{"formula": "SrAl2Y", "sg": "Fm-3m, cubic", "xc": "HSE06", "elastic constant C44 [GPa]": 54.26, "Poisson's ratio (Hill average)": 0.221, "longitudinal speed of sound in a polycrystal [km/s]": 4.901, "transverse speed of sound in a polycrystal [km/s]": 2.932, "elastic Debye temperature [K]": 324.0}
{"formula": "Sc3Zn2Sn", "sg": "P4/mmm", "xc": "SevenNet-0 (machine-learned potential)", "elastic constant C44 [GPa]": 16.82, "Poisson's ratio (Hill average)": 0.419, "longitudinal speed of sound in a polycrystal [km/s]": 4.171, "transverse speed of sound in a polycrystal [km/s]": 1.553, "elastic Debye temperature [K]": 192.9}
{"formula": "RbGaGeCl6", "sg": "P312, trigonal", "xc": "MACE-MPA-0 (machine-learned potential)", "elastic constant C44 [GPa]": 4.62, "highest zone-centre vibration of the computed cell [cm⁻¹]": 273.0, "Poisson's ratio (Hill average)": 0.349, "longitudinal speed of sound in a polycrystal [km/s]": 2.889, "transverse speed of sound in a polycrystal [km/s]": 1.392, "elastic Debye temperature [K]": 145.8}
{"formula": "LaAuAs", "sg": "P63/mmc", "xc": "SevenNet-l3i5 (machine-learned potential)", "remark": "doubtful: it relaxed to a cell whose proportions differ from the given one's by over 8%", "elastic constant C44 [GPa]": 22.03, "Poisson's ratio (Hill average)": 0.335, "longitudinal speed of sound in a polycrystal [km/s]": 3.329, "transverse speed of sound in a polycrystal [km/s]": 1.657, "elastic Debye temperature [K]": 191.9}
{"formula": "ordered Mg0.25Cd0.5Zn0.25O", "sg": "R3m, rhombohedral", "xc": "MACE-MPA-0 (machine-learned potential)", "elastic constant C44 [GPa]": 16.47, "Poisson's ratio (Hill average)": 0.383, "longitudinal speed of sound in a polycrystal [km/s]": 4.972, "transverse speed of sound in a polycrystal [km/s]": 2.167, "elastic Debye temperature [K]": 298.3}
{"formula": "CuAl2PSe2", "sg": "I-4m2, tetragonal", "xc": "PET-OMat-S (machine-learned potential)", "elastic constant C44 [GPa]": 42.95, "Poisson's ratio (Hill average)": 0.293, "longitudinal speed of sound in a polycrystal [km/s]": 5.396, "transverse speed of sound in a polycrystal [km/s]": 2.918, "elastic Debye temperature [K]": 347.7}
{"formula": "Be2CuGaS4", "sg": "I-42m, tetragonal", "xc": "PET-MAD-S 1.6 (machine-learned potential)", "elastic constant C44 [GPa]": 65.16, "Poisson's ratio (Hill average)": 0.272, "longitudinal speed of sound in a polycrystal [km/s]": 6.575, "transverse speed of sound in a polycrystal [km/s]": 3.682, "elastic Debye temperature [K]": 479.8}
{"formula": "WCuSe2", "sg": "P6_3mc, hexagonal", "xc": "PET-OMat-S (machine-learned potential)", "elastic constant C44 [GPa]": 36.55, "Poisson's ratio (Hill average)": 0.340, "longitudinal speed of sound in a polycrystal [km/s]": 3.940, "transverse speed of sound in a polycrystal [km/s]": 1.940, "elastic Debye temperature [K]": 246.4}
{"formula": "Sc4Ru", "sg": "I4/m", "xc": "PET-MAD-S 1.6 (machine-learned potential)", "elastic constant C44 [GPa]": 36.33, "Poisson's ratio (Hill average)": 0.321, "longitudinal speed of sound in a polycrystal [km/s]": 4.813, "transverse speed of sound in a polycrystal [km/s]": 2.474, "elastic Debye temperature [K]": 296.0}
{"formula": "Al5NP3As", "sg": "R3m, rhombohedral", "xc": "MACE-MPA-0 (machine-learned potential)", "elastic constant C44 [GPa]": 35.74, "Poisson's ratio (Hill average)": 0.348, "Vickers hardness (empirical estimate) [GPa]": 4.930, "longitudinal speed of sound in a polycrystal [km/s]": 7.135, "transverse speed of sound in a polycrystal [km/s]": 3.441, "elastic Debye temperature [K]": 431.0}
{"formula": "GaAlPBi", "sg": "P3m1", "xc": "PET-OMat-S (machine-learned potential)", "elastic constant C44 [GPa]": 14.18, "Poisson's ratio (Hill average)": 0.308, "longitudinal speed of sound in a polycrystal [km/s]": 3.820, "transverse speed of sound in a polycrystal [km/s]": 2.012, "elastic Debye temperature [K]": 224.5}
{"formula": "Ca2IrPt3", "sg": "R-3m, rhombohedral", "xc": "PET-OMat-S (machine-learned potential)", "elastic constant C44 [GPa]": 60.11, "Poisson's ratio (Hill average)": 0.289, "longitudinal speed of sound in a polycrystal [km/s]": 4.245, "transverse speed of sound in a polycrystal [km/s]": 2.312, "elastic Debye temperature [K]": 288.9}
{"formula": "Au8SF6", "sg": "R-3, rhombohedral", "xc": "PET-MAD-S 1.6 (machine-learned potential)", "elastic constant C44 [GPa]": 12.38, "Poisson's ratio (Hill average)": 0.445, "longitudinal speed of sound in a polycrystal [km/s]": 2.950, "transverse speed of sound in a polycrystal [km/s]": 0.931, "elastic Debye temperature [K]": 124.2}
{"formula": "ordered LiBeP0.5Sb0.5", "sg": "P4mm, tetragonal", "xc": "PET-OMat-S (machine-learned potential)", "elastic constant C44 [GPa]": 36.75, "Poisson's ratio (Hill average)": 0.246, "longitudinal speed of sound in a polycrystal [km/s]": 5.374, "transverse speed of sound in a polycrystal [km/s]": 3.120, "elastic Debye temperature [K]": 414.3}
{"formula": "Pd3In2S2", "sg": "R-3m", "xc": "PET-OMAD-S (machine-learned potential)", "elastic constant C44 [GPa]": 32.00, "Poisson's ratio (Hill average)": 0.327, "longitudinal speed of sound in a polycrystal [km/s]": 3.932, "transverse speed of sound in a polycrystal [km/s]": 1.992, "elastic Debye temperature [K]": 252.0}
{"formula": "Al3B2NP4", "sg": "R3m, rhombohedral", "xc": "PET-MAD-S 1.6 (machine-learned potential)", "elastic constant C44 [GPa]": 75.38, "Poisson's ratio (Hill average)": 0.218, "Vickers hardness (empirical estimate) [GPa]": 12.32, "longitudinal speed of sound in a polycrystal [km/s]": 9.079, "transverse speed of sound in a polycrystal [km/s]": 5.451, "elastic Debye temperature [K]": 735.5}
{"formula": "CaOs2Al3", "sg": "P4/mmm, tetragonal", "xc": "SevenNet-0 (machine-learned potential)", "elastic constant C44 [GPa]": 40.91, "Poisson's ratio (Hill average)": 0.382, "longitudinal speed of sound in a polycrystal [km/s]": 4.600, "transverse speed of sound in a polycrystal [km/s]": 2.009, "elastic Debye temperature [K]": 264.2}
{"formula": "EuLaPt2Zn2", "sg": "P-3m1, trigonal", "xc": "MACE-MPA-0 (machine-learned potential)", "elastic constant C44 [GPa]": 22.48, "Poisson's ratio (Hill average)": 0.376, "longitudinal speed of sound in a polycrystal [km/s]": 2.998, "transverse speed of sound in a polycrystal [km/s]": 1.339, "elastic Debye temperature [K]": 158.9}
{"formula": "BaAlCu2", "sg": "R3m", "xc": "SevenNet-l3i5 (machine-learned potential)", "elastic constant C44 [GPa]": 8.31, "Poisson's ratio (Hill average)": 0.329, "longitudinal speed of sound in a polycrystal [km/s]": 3.670, "transverse speed of sound in a polycrystal [km/s]": 1.854, "elastic Debye temperature [K]": 215.3}
{"formula": "Zr5RuAl4", "sg": "P4/mmm, tetragonal", "xc": "PET-MAD-S 1.6 (machine-learned potential)", "elastic constant C44 [GPa]": 75.59, "Poisson's ratio (Hill average)": 0.286, "longitudinal speed of sound in a polycrystal [km/s]": 5.567, "transverse speed of sound in a polycrystal [km/s]": 3.050, "elastic Debye temperature [K]": 379.9}
{"formula": "Co2Cd2Ge", "sg": "P-3m1, trigonal", "xc": "SevenNet-0 (machine-learned potential)", "elastic constant C44 [GPa]": 30.20, "Poisson's ratio (Hill average)": 0.386, "longitudinal speed of sound in a polycrystal [km/s]": 3.715, "transverse speed of sound in a polycrystal [km/s]": 1.603, "elastic Debye temperature [K]": 212.2}
{"formula": "ScPdNiGa", "sg": "F-43m", "xc": "r2SCAN", "elastic constant C44 [GPa]": 53.96, "Poisson's ratio (Hill average)": 0.382, "longitudinal speed of sound in a polycrystal [km/s]": 4.961, "transverse speed of sound in a polycrystal [km/s]": 2.170, "elastic Debye temperature [K]": 297.2}
{"formula": "Ti3Si4C7", "sg": "R3m, rhombohedral", "xc": "PET-OMat-S (machine-learned potential)", "elastic constant C44 [GPa]": 33.64, "Poisson's ratio (Hill average)": 0.316}
{"formula": "Mo2Ru4CuAl", "sg": "R-3m, rhombohedral", "xc": "MACE-MPA-0 (machine-learned potential)", "elastic constant C44 [GPa]": 61.53, "Poisson's ratio (Hill average)": 0.383, "longitudinal speed of sound in a polycrystal [km/s]": 6.105, "transverse speed of sound in a polycrystal [km/s]": 2.663, "elastic Debye temperature [K]": 370.8}